Calculations on a 2D sheet of VSeTe with HSEsol yield a max. atomic spin moment ms of 1.364 μ_B. Calculations on tetragonal RuTiCa2O6 [I4/m] with PBE (remark: doubtful) yield a max. atomic spin moment ms of 1.063 μ_B. With PBE, we obtain for tetragonal CrMgK2F6 [I4/mmm] a max. atomic spin moment ms of 3.667 μ_B. Calculations on tetragonal Co9GdAs2 [I41/amd] with PBE+U yield a max. atomic spin moment ms of 6.990 μ_B.